When a free-standing [100] NW (diameter 1.25 nm) of platinum (Fm-3m) (32-atom repeat unit) is calculated with RPBE on rescaled PBEsol geometries (remark: not checked against measurements), the energy per atom relative to the bulk crystal at 0 K is 0.542 eV/atom and the (E − E_bulk)/A at 0 K (A the nominal surface area) is 1.74 J m-2.